Computed values

Within PBE+D3(BJ), Pt2 Se6 Sn1 (C2/m) is found to have a unit-cell parameter a of 12.20 angstrom, a b lattice parameter of 3.816 angstrom, a c-axis length of 8.332 angstrom, a mass density of 8.452 g/cm^3, a mean NN distance of 2.545 angstrom and a β angle of the conventional unit cell of 95.42 °. Cu substituting for Fe in Ni3Fe (I4/mmm) (12.5% Cu) was studied in DFT (PBEsol), where its unit-cell parameter a equals 3.488 angstrom, its c-axis length equals 6.963 angstrom, its mean dopant-site bond length (CN = 12) equals 2.478 angstrom and its change in average atomic volume equals 0.035 %. Zr_Lu in lutetium fluoride (P-3m1) (+1.2% (0001) epitaxial strain, dopant fraction 1/9) was studied in DFT (PBE), where its unit-cell parameter a equals 3.919 angstrom, its c-axis length equals 4.248 angstrom, its mean dopant-site bond length (CN = 8) equals 2.258 angstrom and its change in average atomic volume equals 0.068 %. C5 Nb2 Ta3 (C2/m) was studied in r2SCAN meta-GGA, where its unit-cell parameter a equals 9.996 angstrom, its b lattice parameter equals 4.477 angstrom, its c-axis length equals 7.070 angstrom and its β angle of the conventional unit cell equals 135.0 °. Within r2SCAN meta-GGA, Ga_Sn (next to 4 C) in C2 Ge1 Sn3 (P63mc) (16.7% Ga-doped) is found to have a unit-cell parameter a of 3.684 angstrom, a c-axis length of 19.27 angstrom, a mean dopant-site bond length (CN = 4) of 2.161 angstrom and a change in average atomic volume of -4.828 %. Within DFT (PBEsol), C1 Hf1 W1 (P3m1) is found to have a unit-cell parameter a of 3.093 angstrom, a c-axis length of 4.988 angstrom, a mass density of 15.04 g/cm^3, a mean NN distance of 2.172 angstrom and a smallest interatomic separation of 2.141 angstrom. Within DFT (PBEsol), Mn3Sn (P63/mmc) is found to have a unit-cell parameter a of 5.366 angstrom, a c-axis length of 4.248 angstrom, a mass density of 8.887 g/cm^3, a mean NN distance of 2.494 angstrom and a smallest interatomic separation of 2.429 angstrom. Na substituting for Li (site 2 of 5) in Li5CuCl6 (P3m1) (1 in 15) was studied in DFT (PBE), where its unit-cell parameter a equals 3.944 angstrom, its c-axis length equals 19.02 angstrom, its mean dopant-site bond length (CN = 4) equals 2.642 angstrom and its change in average atomic volume equals 1.973 %. Cl_O (site 5 of 5) in Ge1 O7 Si1 Y2 (Cm) (1 out of 21) was studied in DFT (PBE), where its unit-cell parameter a equals 7.059 angstrom, its b lattice parameter equals 9.131 angstrom, its c-axis length equals 4.985 angstrom, its average nearest-neighbor distance at the doped site equals 2.103 angstrom and its change in average atomic volume equals 2.541 %. Ta_Mo in Mo1 O6 W1 (Amm2) (1 out of 4) was studied in DFT (PBE), where its unit-cell parameter a equals 7.543 angstrom, its b lattice parameter equals 5.532 angstrom, its c-axis length equals 5.562 angstrom, its mean dopant-site bond length (CN = 4) equals 1.918 angstrom and its change in average atomic volume equals 0.130 %. tetragonal WSi2 (I4/mmm) was studied in DFT (PBEsol), where its unit-cell parameter a equals 3.206 angstrom, its c-axis length equals 7.828 angstrom, its mass density equals 9.905 g/cm^3, its mean NN distance equals 2.599 angstrom and its smallest interatomic separation equals 2.593 angstrom. In the lab, WSi2 (I4/mmm) shows a = 3.212, c = 7.88 Å (tetragonal) and a density of 9.87 g/cm³ (tetragonal, theoretical density). FeCoNi (Imm2) was studied in DFT (PBEsol), where its unit-cell parameter a equals 2.439 angstrom, its b lattice parameter equals 3.522 angstrom, its c-axis length equals 7.454 angstrom, its mass density equals 8.998 g/cm^3, its mean NN distance equals 2.439 angstrom and its smallest interatomic separation equals 2.439 angstrom.